Si(001)-(2×1) with no spectator adsorbates around the reaction site, reaction OH* → O* + H* (decomposition of an adsorbed fragment; the group's H moves to a surface Si atom that is two bonds from its site, and its O atom bonds to a surface Si atom that is bonded to its site) at the two atoms of one dimer (Si-OH and Si-H), 2.36 nm² cell by transition-state theory on rev-vdW-DF2//r²SCAN+rVV10 (remark: r2SCAN+rVV10 missed its lab check on barriers; a spin crossing wasn't calculated; its electronic state is in doubt) → common logarithm of the rate constant in s⁻¹ for going from the path's initial state over the barrier at 400 °C 2.1, common logarithm of the rate constant in s⁻¹ for going from the path's initial state over the barrier at 600 °C 4.5, common logarithm of the rate constant in s⁻¹ for going from the path's initial state over the barrier at 800 °C 6.0, common logarithm of the rate constant in s⁻¹ for going from the path's initial state over the barrier at 1000 °C 7.0
RuSc2Si2 in C2/m, r2SCAN structure, axes b < c < a by r²SCAN + spin-orbit coupling + Boltzmann transport with a constant mean free path (remark: the same calculation in r2SCAN missed its lab check; a component's sign depends on the scattering that is assumed; so anisotropic that a polycrystal's value can lie far from the mean) → orientation-averaged normal Hall coefficient at 295 K (low field, negative for n-type conduction) 1.87 ×10⁻¹⁰ m³/C
(3 NH2 + 1 NH3) per 4 top Al atoms on AlN(0001), tetrakis(dimethylamido)hafnium adsorbed, 1.00 nm² cell, gas at 10 Pa by transition-state theory on ωB97M-V//r²SCAN+rVV10 (remark: not checked against measurements; the polar slab has an unscreened field) → lg θ_eq for molecular adsorption at 250 °C, with no reactions considered -8.3
clean TiN(100), reaction Mo(C6H6)2 → C12H11Mo* + H* (by C-H scission, on the surface's metal atoms) at a full inhibitor layer of aniline (bound by aniline → C6H6N* + ½ H2; 4.5 per nm²), less one molecule per cell,, 1.78 nm² cell by optB88-vdW//r²SCAN+rVV10 (remark: not checked against measurements; a structure isn't fully relaxed; other bonds change too) → transition-state energy referenced to the reactants at infinite separation 0.18 eV, change in transition-state energy on inhibition, inhibited minus uninhibited, most favourable site on each surface -0.13 eV, reaction energy with the products still adsorbed, referenced to the separated reactants 0.09 eV
gas-phase TS connecting the reactants HN(CH3)2 and cyclo[OSiH2OSiH2OSiH2OSiH2] with the product CH3N(CH3)SiH2OSiH2OSiH2OSiH2OH, singlet path; second reactant: a molecular model of a siloxane ring of four Si; surface modeled: silica by ωB97X-D3(BJ) → r_H–N (breaking bond) 1.08 angstrom, MBO of the breaking H–N bond 0.76, r_Si–O (breaking bond) 2.46 angstrom, MBO of the breaking Si–O bond 0.20, incipient H–O bond distance 1.50 angstrom, MBO of the forming H–O bond 0.22
amorphous In-Zn-O with In:Zn = 1:2, In atom (neighbours O at 2.10, 2.11, 2.17, 2.19 and 2.20 Å; nearest metal Zn at 2.90 Å; 5.07 Å from the defect) at an O vacancy (charge +1; the missing O was bonded to 1 In and 3 Zn; nearest metals Zn at 1.9 Å, Zn at 2.5 Å, In at 2.5 Å, Zn at 2.7 Å and Zn at 3.0 Å) by LAK on r²SCAN geometries (remark: a learned potential made the glass; this form is never the stable one in HSE06) → s contribution to the local spin moment in the PAW sphere 0.001 electrons, atomic p spin population (PAW sphere) 0.001 electrons, atomic d spin population ρ_d within the PAW radius 0.001 electrons
formation of SiH3(NH2) and SiF(NH2)2(OOH) from SiF(NH2)2(NHSiH3) and H2O2 in aqueous solution, undissociated molecules at 1 mol/L in pure water, no explicit solvent by ωB97M-V/C-PCM//B3LYP-D4 (remark: checked against only a few measurements) → ΔG of reaction (25 °C) -21.9 kJ mol⁻¹
elementary step *CH3N → *CH3 + *N on the Si/Ti-terminated (131) facet of TiSi2 (C54 structure, a < b < c) by harmonic transition-state theory on RPBE//rev-vdW-DF2 → log10 of the forward rate constant in s⁻¹ at 200 °C -3.0, log10 of the forward rate constant in s⁻¹ at 300 °C -0.1, log10 of the forward rate constant in s⁻¹ at 400 °C 2.0, base-10 logarithm of the per-site reverse rate constant in s⁻¹ at 300 °C and unit coverages -1.7